| compound | case | theory | remark | result |
|---|---|---|---|---|
| Si-Si bond cleavage in Si(SiH$_{3}$)F$_{2}$-SiH$_{3}$ (a cluster model of silicon) by HF in aqueous solution | 3 additional explicit water molecules, 1 M etchant, associative mechanism | PBE0-D3(BJ)/SMD//B3LYP-D4 | this method missed its lab check | activation free energy at 25 °C (largest rise from the reactants or any earlier minimum) 78.1 kJ mol⁻¹; lg(k/s⁻¹) per bond from Eyring theory at 25 °C and c(etchant) = 1 mol/L -0.9 |
| Ta-O hydrolysis step in acidic wet etching of Ta$_{2}$O$_{5}$ (modeled by the TaO(OH)$_{2}$-OTaO(OH)$_{2}$ cluster) with aqueous H$_{3}$O⁺ | 4 additional explicit water molecules, 1 M etchant, hydrolysis | ωB97M-V/C-PCM//B3LYP-D4 | this method missed its lab check; the metal has fewer neighbors than in many solids, so may react far more easily than its film; the metal may hold too few waters; ωB97M-V's barriers on metals are below measured ones; forms with a further bridge, which can be much lower, were left out | activation free energy at 25 °C (largest rise from the reactants or any earlier minimum) 95.5 kJ mol⁻¹; lg(k/s⁻¹) per bond from Eyring theory at 25 °C and c(etchant) = 1 mol/L -3.9 |
| the aqueous cleavage of the Si-N bond of Si(NH2)3-NHCH3 (a cluster model of SiCN) by water (helped by H3PO4) | 3 further explicit waters, etchant at 1 mol/L, associative path | r2SCAN-D4/SMD//B3LYP-D4 | this method missed its lab check; probably overstates the barrier, as another protonated group would leave first; another path, with a much lower barrier, may be taken instead; ωB97M-V's Si-N barriers are far below those from measured etch rates | activation free energy at 25 °C (largest rise from the reactants or any earlier minimum) 44.6 kJ mol⁻¹; lg(k/s⁻¹) per bond from Eyring theory at 25 °C and c(etchant) = 1 mol/L 5.0 |
| hydrolysis of Si(OH)$_{2}$F–OSiH$_{3}$ (a cluster mimicking SiO$_{2}$) at the Si–O bond promoted by H$_{2}$SO$_{4}$(aq) | 3 extra explicit H2O, [preassociated etchant] = 1 M, associative mechanism | LC-ωPBE-D3(BJ)/SMD//B3LYP-D4 | this method missed its lab check | activation free energy at 25 °C (largest rise from the reactants or any earlier minimum) 68.7 kJ mol⁻¹; log10 of the Eyring rate constant per bond (s⁻¹) at 25 °C and 1 M preassociated etchant 0.8 |
| Si–N bond rupture upon HF attack on the silicon nitride model compound Si(NHSiH$_{3}$)(OH)$_{2}$-NHSiH$_{3}$ in aqueous media | 3 additional explicit water molecules, 1 M etchant, associative mechanism | r2SCAN-D4/SMD//B3LYP-D4 | this method missed its lab check; another path, with a much lower barrier, may be taken instead; ωB97M-V's Si-N barriers are far below those from measured etch rates | activation free energy at 25 °C (largest rise from the reactants or any earlier minimum) 49.1 kJ mol⁻¹; lg(k/s⁻¹) per bond from Eyring theory at 25 °C and c(etchant) = 1 mol/L 4.2 |
| H$_{2}$SO$_{4}$-aided reaction of Si(OH)$_{3}$-NHSiH$_{3}$ (SiN cluster model) with liquid water to break the Si-N bond | 3 extra explicit H2O, [preassociated etchant] = 1 M, associative alternative to the lowest-energy path found | LC-ωPBE-D3(BJ)/SMD//B3LYP-D4 | this method missed its lab check; ωB97M-V's Si-N barriers are far below those from measured etch rates | activation free energy at 25 °C (largest rise from the reactants or any earlier minimum) 33.0 kJ mol⁻¹ |
| the aqueous cleavage of the Si-O bond of Si(OSiH3)2(OH)-OSiH3 (a cluster model of SiO2) by H2O2 (keeping its O-O bond) | 3 further explicit waters, etchant at 1 mol/L, associative path | ωB97M-V/C-PCM//B3LYP-D4 | this method missed its lab check | activation free energy at 25 °C (largest rise from the reactants or any earlier minimum) 87.2 kJ mol⁻¹; lg(k/s⁻¹) per bond from Eyring theory at 25 °C and c(etchant) = 1 mol/L -2.5 |
| cleavage of the Si–Cl bond in the SiH(SiH$_{3}$)$_{2}$–Cl cluster model of halogen-etched silicon by HF$_{2}$⁻ in aqueous solution | 3 additional explicit water molecules, 1 M etchant, associative mechanism | DLPNO-CCSD(T)/CBS//B3LYP-D4 plus ωB97M-V/SMD solvation | this method missed its lab check; rough, as its top isn't a saddle | activation free energy at 25 °C (largest rise from the reactants or any earlier minimum) 34.7 kJ mol⁻¹; lg(k/s⁻¹) per bond from Eyring theory at 25 °C and c(etchant) = 1 mol/L 6.7 |
| wet chemical oxidation of the Si-Si bond of SiH$_{2}$(OH)-Si(SiH$_{3}$)$_{3}$ (Si cluster model) with aqueous H$_{2}$O$_{2}$ | 1 M etchant, +3 explicit H2O, multi-step oxidation | PBE0-D3(BJ)/SMD//B3LYP-D4 | this method missed its lab check | activation free energy at 25 °C (largest rise from the reactants or any earlier minimum) 69.3 kJ mol⁻¹; lg(k/s⁻¹) per bond from Eyring theory at 25 °C and c(etchant) = 1 mol/L 0.6 |
| hydrolysis of Sn(OH)$_{3}$–OSn(OH)$_{3}$ (a cluster mimicking SnO$_{2}$) at the Sn–O bond promoted by NH$_{3}$(aq) | 3 additional explicit water molecules, 1 M etchant, hydrolysis | ωB97M-V/C-PCM//B3LYP-D4 | this method missed its lab check; the metal has fewer neighbors than in many solids, so may react far more easily than its film; the metal may hold too few waters; ωB97M-V's barriers on metals are below measured ones; forms with a further bridge, which can be much lower, were left out | activation free energy at 25 °C (largest rise from the reactants or any earlier minimum) 38.2 kJ mol⁻¹; lg(k/s⁻¹) per bond from Eyring theory at 25 °C and c(etchant) = 1 mol/L 6.1 |
| Si–O bond cleavage in Si(OSiH$_{3}$)(OH)$_{2}$-OH (a cluster model of SiO$_{2}$) by HF together with H$_{3}$O⁺ in aqueous solution | 3 extra explicit H2O, [preassociated etchant] = 1 M, associative mechanism | LC-ωPBE-D3(BJ)/SMD//B3LYP-D4 | this method missed its lab check | activation free energy at 25 °C (largest rise from the reactants or any earlier minimum) 69.5 kJ mol⁻¹; log10 of the Eyring rate constant per bond (s⁻¹) at 25 °C and 1 M preassociated etchant 0.6 |
| cleavage of the Si–O bond in the Ga silicate model cluster Si(OH)$_{3}$-OGa(OH)$_{2}$(H$_{2}$O) by aqueous HF$_{2}$⁻ | 3 additional explicit waters, etchant concentration 1 mol/L, associative mechanism, alternative to the lowest-energy path located | LC-ωPBE-D3(BJ)/SMD//B3LYP-D4 | this method missed its lab check; the metal has fewer neighbors than in many solids, so may react far more easily than its film; the metal may hold too few waters; forms with a further bridge, which can be much lower, were left out | activation free energy at 25 °C (largest rise from the reactants or any earlier minimum) 50.7 kJ mol⁻¹ |
| aqueous oxidation of the Si-H bond of Si(NH2)3-H (a cluster model of hydrogen-rich nitride or polysilazane) by H2O2 | 1 M etchant, +3 explicit H2O, multi-step oxidation | LC-ωPBE-D3(BJ)/SMD//B3LYP-D4 | this method missed its lab check; probably overstates the barrier, as another protonated group would leave first | activation free energy at 25 °C (largest rise from the reactants or any earlier minimum) 70.0 kJ mol⁻¹; lg(k/s⁻¹) per bond from Eyring theory at 25 °C and c(etchant) = 1 mol/L 0.5 |
| aqueous cleavage of the Si-N bond of Si(OPO(OH)2)(OH)2-NHSiH3 (a cluster model of nitride in phosphoric acid) by F⁻ | 3 additional explicit water molecules, 1 M etchant, associative mechanism | ωB97M-V/SMD//B3LYP-D4 | this method missed its lab check; ωB97M-V's Si-N barriers are far below those from measured etch rates | activation free energy at 25 °C (largest rise from the reactants or any earlier minimum) 37.9 kJ mol⁻¹; lg(k/s⁻¹) per bond from Eyring theory at 25 °C and c(etchant) = 1 mol/L 6.2 |
| the aqueous cleavage of the Si-O bond of Si(CH3)3-OSi(OH)3 (a cluster model of a silylated oxide or low-k film) by water (helped by H2PO4⁻) | 3 further explicit waters, etchant at 1 mol/L, direct path with no adduct | ωB97M-V/C-PCM//B3LYP-D4 | this method missed its lab check | activation free energy at 25 °C (largest rise from the reactants or any earlier minimum) 120.8 kJ mol⁻¹; lg(k/s⁻¹) per bond from Eyring theory at 25 °C and c(etchant) = 1 mol/L -8.4 |
| the aqueous cleavage of the Si-O bond of SiF2-O in the ring SiF2O(SiH2O)4 (a cluster model of SiO2) by acid hydrolysis with H3O⁺ | 3 further explicit waters, etchant at 1 mol/L, an alternative to the lowest path found, associative path | PBE0-D3(BJ)/SMD//B3LYP-D4 | this method missed its lab check; probably too high, as the hydronium must stay beside the bond | activation free energy at 25 °C (largest rise from the reactants or any earlier minimum) 76.6 kJ mol⁻¹ |